Computed values

With r2SCAN molecular dynamics, we obtain for one impact of a neutral 25 eV Ar atom on fluorinated monoclinic HfO$_2$($\bar{1}$11) with 18.3 × 10¹⁴ F atoms/cm² (incident along the normal, aimed at a point 0.1 Å from the highest atom, which is F, on a line that passes 0.08 Å from F 1.8 Å above the top and 0.69 Å from Hf at the top, slab at 0 K) (remark: not checked against measurements; one trajectory, not a mean) a number of the slab's bonds left broken (between the atoms that remain, after relaxing) of 11 and a number of new bonds in the slab (between the atoms that remain, after relaxing) of 5.

Calculations on the N_O defect in amorphous InGaZnO$_4$ (at an O site originally bonded to Ga at 1.88 Å, Zn at 2.06 Å, Ga at 2.15 Å, In at 2.18 Å) with HSE06 (remark: a learned potential made the glass; not checked against measurements, and a related check on crystals missed; a single hole may be bound too weakly; one site in one model; may include the glass's own relaxation) yield a (0/-) acceptor level below the conduction band of 1.00 eV and a (0/-) acceptor level above the valence band of 1.35 eV.